Calculated properties

[HSE06+D3] Au2N4TeSe (P-1), P-1 order with 67% unlike pairs: volume = 26.1 Å^3/atom
[DFT-r2SCAN] AlO6Sr2Ta (#123), started as P4/mmm (form 2): volume = 12.1 Å^3/atom
[DFT-PBEsol] SiSn3 (#122): volume = 24.0 Å^3/atom
[SOGGA11] Al8As3P5 (#38), Amm2 order with 54% unlike pairs: volume = 21.2 Å^3/atom